Q: What does TASK give for Ba2AgCuSb2 (space group P-6m2)?
A: The orientationally averaged effective hole mass (harmonic average) is 0.125 m0.

Q: What does AK13 give for K2TlVSe4 (space group I-42m) (+2% uniaxial strain along [001])?
A: The calculated E_g (direct) is 1.860 eV.

Task: estimate the LAK result for LaIrZn (space group P-6m2) (remark: doubtful).
Answer: average v_F 3.840 10⁵ m/s

Q: What does PBEsol give for PdNi2Sn4 (space group R-3m)?
A: The ΔH_f is -0.35 eV/atom.

Task: estimate the PBEsol result for B1 calcium selenide.
Answer: volume 25.3 Å³/atom

Q: What does M06-SX give for AgCuHgGeS4 (space group I-4)?
A: The calculated E_g (direct) is 1.387 eV.

Q: What does HSE06 give for Ba3SrAg4Se6 (space group Cm)?
A: The ΔH_f is -1.38 eV/atom.

Q: What does r²SCAN give for CoNi3Te4O4 (space group I4mm) (remark: doubtful: the cell and its end members may not have kept one structure)?
A: The excess enthalpy over a mechanical mixture of P4/nmm NiTeO and P4/nmm CoTeO is -37.11 meV/atom.

Q: What does PBEsol give for Ca4PI5 (space group C2/m)?
A: The transverse sound velocity v_t of the polycrystalline aggregate is 1.832 km/s and the elastic Debye temperature θ_D is 185.8 K.

Task: estimate the PBEsol result for Mo2Rh (space group Fd-3m) (remark: without LO-TO splitting).
Answer: top zone-centre optical mode 289 cm-1

Q: What does LDA give for TaPt5 (space group C2/m) (-3% isotropic strain within the (001) plane)?
A: The density of states N(E) averaged over approximately E_F ± 0.2 eV is 0.617 states/eV per atom.

Q: What does HSE06 give for rutile VO2 (space group P42/mnm) (at 5 GPa)?
A: The net magnetization is 0.33 μB/atom.

Q: What does HSE06 give for K3InP2 (space group Ibam)?
A: The calculated band gap is 1.54 eV.

Q: What does PET-MAD-S 1.6 (machine-learned potential) give for AlZnSn (space group P63mc) (remark: without LO-TO splitting)?
A: The top zone-centre optical mode is 227 cm-1.

Q: What does PBEsol give for Sc2TiZnC (space group P4/mmm)?
A: The minimum optical phonon frequency ω_min at the Γ point (imaginary modes negative) is 115.7 cm-1.

Task: estimate the RS-DDH result for RbYO2 (space group P63/mmc).
Answer: calculated E_g (direct) 6.278 eV

Task: estimate the r²SCAN result for KTaAs2 (space group I-42d).
Answer: minimum optical phonon frequency ω_min at the Γ point (imaginary modes negative) 23.77 cm-1

Measurements on ZnO (zincite, P63mc) find a density of 5.6 g/cm³ (synthetic).
Task: estimate the r²SCAN result for zinc oxide (space group P63mc).
Answer: crystal density 5.727 g/cm3, mean NN distance 1.971 Å, lattice constant a 3.222 Å, c lattice constant 26.25 Å and average nearest-neighbor distance at the 4-coordinate O site 1.972 Å

Q: What does r²SCAN+D3(BJ) give for LiS8 (space group P-1) (4.5 GPa) (remark: without LO-TO splitting)?
A: The top zone-centre optical mode is 731 cm-1.

Task: estimate the SCAN+rVV10 result for CuInZrSe3 (space group P21/m).
Answer: orientationally averaged effective hole mass (harmonic average) 0.403 m0

Q: What does MS2 give for YIr2B2C (space group I4/mmm)?
A: The volume is 12.4 Å³/atom.

Q: What does HSE06 give for SnHfSi2O8 (space group P2/m)?
A: The calculated E_g (direct) is 3.846 eV.

Q: What does PET-OMat-S (machine-learned potential) give for HfZrSn (space group I4mm)?
A: The volume is 22.3 Å³/atom.

Q: What does LDA give for titanium triselenide (space group P21/m)?
A: The volume is 20.1 Å³/atom.